First-principles data

Compound & Symmetry & Method & Calculated least direct gap [eV] & Density [g/cm³] \\
\hline
PdTiF$_{6}$ & R-3 & HSE06 & 4.28 & 3.64 \\